Calculated properties

## GeSi₂O₆ (space group C2), under biaxial strain of +0.5% in the (010) plane
PBE results
conduction-band effective mass: 0.55 m_e

## CaPbF₄ (space group P4/nmm)
r²SCAN+D3(BJ) results
conduction-band effective mass: 0.64 m_e

## GaAlN2 (space group R3m), +3% biaxial strain in the (0001) plane, other dimensions held
PBE results
conduction-band effective mass: 0.19 m_e

## SrBaHfSnO₆ (space group P4/mmm)
PBEsol results
conduction-band effective mass: 0.36 m_e

## ZnN₂O₆ (space group Pa3̄), +1.5% [111] uniaxial strain
PBEsol results
conduction-band effective mass: 6.08 m_e

## Mg2Zn3O5 (space group Cm)
r2SCAN results
conduction-band effective mass: 0.28 m_e

## GeSi₅N₈ (space group I4̄)
GFN1-xTB (tight binding) results
conduction-band effective mass: 1.12 m_e

## Al2TaNbS8 (space group C2), +1.5% biaxial strain in the (001) plane
PBEsol results
conduction-band effective mass: 0.72 m_e

## senarmontite (Sb₂O₃)
r²SCAN+D3(BJ) results
conduction-band effective mass: 0.56 m_e

## PbZnO₂ (space group P4/nmm), (001) in-plane biaxial strain of +3%, no out-of-plane cell relaxation
r2SCAN results
conduction-band effective mass: 0.29 m_e

## Sn₂ZrPbO₆ (space group Fm3̄m)
r2SCAN results
conduction-band effective mass: 0.28 m_e

## LaLuAl₂O₆ (space group R32), under biaxial strain of +3% in the (0001) plane
PBE results
remark: doubtful
conduction-band effective mass: 0.50 m_e

## LaScSi₂O₇ (space group C2), under biaxial strain of -3% in the (001) plane
PBEsol results
conduction-band effective mass: 2.16 m_e

## W₃MoS₆Te₂ (space group Pm), under biaxial strain of -0.75% in the (001) plane
r²SCAN+D3(BJ) results
conduction-band effective mass: 0.62 m_e

## Ge₉Si (space group R3m)
LDA results
remark: doubtful: the gap is so narrow that the bands may be inverted
conduction-band effective mass: 0.02 m_e

## InGaAlSb₃ (space group Cm)
PBE results
conduction-band effective mass: 0.03 m_e

## KTaO3 (space group Pm-3m), -1% biaxial strain in the (001) plane
r2SCAN results
conduction-band effective mass: 0.41 m_e
measured: unstrained KTaO3 (perovskite, Pm-3m): electron mass 0.8 m_e (density-of-states, Seebeck coefficient)

## Y₂ScGaN₄ (space group Cm)
r2SCAN results
conduction-band effective mass: 0.35 m_e

## Sc2O3 (space group Pbcn)
PBEsol results
conduction-band effective mass: 1.38 m_e

## Sn₃SiO₈ (space group Cmmm), under biaxial strain of +2% in the (100) plane
GLLB-SC results
conduction-band effective mass: 0.25 m_e

## InGaO₃ (space group C2/m)
PBE results
conduction-band effective mass: 0.19 m_e

## Ba3Sn2As4 (space group P21/c), +2.4% uniaxial strain along [001]
PBEsol results
conduction-band effective mass: 0.55 m_e

## Sb4S2TeSeI4 (space group Pm), +2.4% shear strain between [010] and [100]
PBE+D4 results
conduction-band effective mass: 0.31 m_e

## HfSi2O6 (space group C222), on the lattice of TiSi2O6
PBEsol results
conduction-band effective mass: 0.58 m_e

## Pb2SnHfO6 (space group R3m), -4.5% uniaxial strain along [11-20]
PBEsol results
conduction-band effective mass: 0.34 m_e

## GaAlP₂ (space group P3m1), P = 1.5 GPa
PBE results
conduction-band effective mass: 0.29 m_e

## Al₂SeS, atomically thin sheet
PBE results
conduction-band effective mass: 0.53 m_e

## Li₅Cl₄Br (space group I4/mmm), P = 12 GPa
PW91 results
conduction-band effective mass: 0.42 m_e

## Ge2In2O5 (space group P-3m1)
rev-vdW-DF2 results
conduction-band effective mass: 0.18 m_e

## MgAl2O4 spinel (space group Fd-3m)
LDA results
conduction-band effective mass: 0.46 m_e

## In₅Cl₉ (space group R3̄c), (0001) in-plane biaxial strain of +2.4%, no out-of-plane cell relaxation
LAK results
conduction-band effective mass: 0.67 m_e

## SnSi₄C₅ (space group Imm2)
mBJ results
conduction-band effective mass: 0.33 m_e